Computed values

[PBEsol] SrAg4Sb4 (I4/m): calculated energy gap = 0.00 eV